Computed values

adsorbed H2O on the silicon-terminated (111) surface of CoSi2 already bearing 5.4 SiCl per square nanometer, 1.12 nm² cell by rev-vdW-DF2 -> smallest bond length between O of the adsorbate and Si of the surface 2.01 Å, longest O–H bond in the adsorbed species 1.00 Å
EtCOOH adsorbed on bare NiSi(010), in the setting Pnma, whose b is the shortest axis, coverage 0.89 per nm², intact by vdW-DF2 (remark: the thin slab distorts; the surface is metastable, as it has a lower form; at best metastable, as a reacted form is lower in r2SCAN+rVV10; a bond of the surface opens) -> shortest O_ads–Si_surf bond distance 1.73 Å